According to r²SCAN+rVV10, one adsorbed In atom on an Al(110) substrate has a distance to the nearest Al atom (at its lowest site) of 2.91 Å, a height above the clean surface's outermost atom (at its lowest site) of 1.72 Å, a Bader charge (at its lowest site) of -0.20 e and a magnitude of its Hirshfeld spin moment (at its lowest site) of 0.00 μB.